Simulation summary

crystal, system, theory, remark, result
adsorbate-free Ir (111) facet, "I atom (bonded to Hf, and to Ir of the surface; one of 3 alike) of intact adsorbed HfI4, surface concentration Γ = 0.98 nm⁻²", r2SCAN+rVV10, "partly dissociated, with a bond stretched by over 18%; at best metastable, as a reacted form is lower", d(I–Hf) 2.82 Å; bond length between adsorbate I and surface Ir 2.80 Å; height above the topmost non-hydrogen atom of the adsorbate-free surface 2.9 Å
bare TiN(100), "I atom (bonded to Hf, and to Ti of the surface; one of 4 alike) of intact adsorbed HfI4, coverage 0.86 per nm²", r2SCAN+rVV10, -, d(I–Hf) 2.83 Å; bond length between adsorbate I and surface Ti 2.98 Å; height above the topmost non-hydrogen atom of the adsorbate-free surface 2.9 Å
amorphous Si3N4 with 4.3 NH2 and 4.3 NH per nm², "I atom (in HfI3; bonded to Hf; one of 3 alike) of reacted HfI4 (split into HfI3 (on N) and I (on Si)), coverage 0.86 per nm²", r2SCAN+rVV10, "one small patch, and a learned potential made the glass; the surface is metastable, as it has a lower form; other products may be lower", d(I–Hf) 2.85 Å; height above the topmost non-hydrogen atom of the adsorbate-free surface 1.0 Å